Computed values

| compound | symmetry | case | method | remark | result |
|---|---|---|---|---|---|
| Sc$_{2}$ZrN$_{3}$ | Immm | - | DFT-r2SCAN | - | bulk modulus 231 GPa |
| Lu$_{2}$ZrS$_{5}$ | Pnma | - | r2SCAN+rVV10 | - | density 6.41 g/cm³; energy above competing phases 19 meV/atom; cohesive energy 5.93 eV/atom |
| MnV$_{5}$Cl$_{12}$ | P$\bar{3}$m1 | - | Boltzmann equation in r2SCAN+U+rVV10 | without scattering by spins | lattice thermal conductivity in its worst direction at 300 K by the Boltzmann equation in r2SCAN+U 3.92 W/(m K); ratio of the best direction's lattice thermal conductivity to the worst's at 300 K by the Boltzmann equation in r2SCAN+U 1.29; mean lattice thermal conductivity in r2SCAN+U with dispersion forces at 300 K 4.7 W/(m K) |
| Ca$_{2}$YC$_{6}$ | C2/m | - | DFT-r2SCAN | - | least plasma energy over polarisations 0.86 eV; ratio of the second-greatest to the greatest of the three principal plasma energies 0.83; share of sunlight that a flat surface absorbs 61 %; transmittance of daylight through a film 10 nm thick 83 %; plasmonic quality −ε1/ε2 at 633 nm 0.33; reflectance at 633 nm 27 % |
| lutetium titanate (Lu$_{2}$Ti$_{2}$O$_{7}$) | P2$_{1}$ | - | r2SCAN+U | - | magnetic moment 0.00 μB/atom |
| CaPo | P63/mmc | temperature: 900, bands: hse06, carriers: electrons, doping: 19 | AMSET without the carriers' screening of phonons (r2SCAN's bands fitted to HSE06's, with spin-orbit coupling) | - | mobility of electrons at 900 K by AMSET 14 cm²/(V s); mobility of electrons at 900 K by AMSET along the second-best axis 17 cm²/(V s); share of polar phonons in the pure crystal's scattering of electrons at 900 K 97 %; rate at which polar phonons scatter electrons in the pure crystal at 900 K 267.4 per ps; mobility with 10¹⁹ electrons per cm³ at 900 K by AMSET 14 cm²/(V s); conductivity with 10¹⁹ electrons per cm³ at 900 K by AMSET 22 S/cm |
| Al2CO | I-42d | - | DFT-r2SCAN | - | bulk modulus 167 GPa |
| Sc$_{2}$ReRu | P4/mmm | - | DFT-r2SCAN | - | density 9.05 g/cm³; cohesive energy 5.63 eV/atom; states at Fermi level 0.561 per eV per atom |